stannite Cu2CdSiTe4
functional: PBEsol
volume: 27.4 Å³/atom

SrAlSiH (space group P3m1), -1.5% biaxial strain in the (0001) plane
functional: PBEsol
volume: 18.0 Å³/atom